[transition-state theory on r2SCAN+rVV10 (no better than guessing on published processes)] bare Cu(111) versus amorphous SiO2 with 4.1 OH per nm², initial uptake of tetrakis(dimethylamido)titanium with no inhibitor, precursor at 10 Pa (remark: this method missed its lab check on sticking probabilities; first steps on ideal surfaces, not a film's selectivity; one patch of a glass that a learned potential made; the slab has a lower form; this approach missed its lab check on selectivity; uptake on Cu(111) may be too high; uptake on SiO2 may be too high): log10[uptake rate on Cu(111) / uptake rate on SiO2] at 150 °C = -0.6, log10[uptake rate on Cu(111) / uptake rate on SiO2] at 250 °C = -2.0, log10[uptake rate on Cu(111) / uptake rate on SiO2] at 350 °C = -2.3